Computed values

| Formula | Case | Functional | Remark | Result |
|---|---|---|---|---|
| Si(100)-(2×1), with one F on each dimer atom | Zr atom (bonded to 4 Cl, and to 2 F of the surface) of intact adsorbed ZrCl4, coverage 0.85 per nm² | HSE06 ΔSCF on r2SCAN+rVV10 geometries | its lab check passed, but had no case like this; its calibration, in a metal, may not carry over; at best metastable, as a reacted form is lower; less sure, as electrons probably drifted into a level that the hole pulls down; less sure for a transition metal in a compound | Zr 3d5/2 core-level binding energy (CLBE, from the surface's pre-adsorption vacuum level, aligned to one measured peak) 188.42 eV |
| MeOH adsorbed on AlN(10-10), with one OH on each top Al and one H on each top N | intact molecule, surface coverage 1.08 nm^-2 | r2SCAN+rVV10 | the surface is metastable, as it has a lower form | Bader net charge on the adsorbed molecule or its fragments -0.01 e; vacuum level shift ΔE_vac due to adsorption -0.19 eV |